Q: What does r2SCAN+D3(BJ) give for wurtzite BeSe?
A: The computed direct gap E<sub>g</sub>,dir is 4.650 eV.
As measured, BeSe (zincblende, F-43m) has a smallest direct gap of 5.5 eV (direct gap at zone centre).

Task: estimate the PET-OMAD-S (machine-learned potential) result for Mg2CoAg (space group P4/mmm).
Answer: C<sub>44</sub> 63.91 GPa, Poisson's ratio (Hill) 0.310, longitudinal sound speed in the polycrystalline material 4.698 km s⁻¹, transverse sound velocity v<sub>t</sub> of the polycrystalline aggregate 2.465 km s⁻¹ and Debye temperature from elastic constants 330.2 K